First-principles data

With LDA, we obtain for Ta2CO in P3m1, #156 (remark: without LO-TO splitting) a top zone-centre optical mode of 747 cm^-1.
Calculations on Pd4Ni in I4/mmm, #139 (+2% uniaxial deformation along [110], cell otherwise fixed) with MACE-MPA-0 (machine-learned potential) (remark: without LO-TO splitting) yield a top zone-centre optical mode of 211 cm^-1.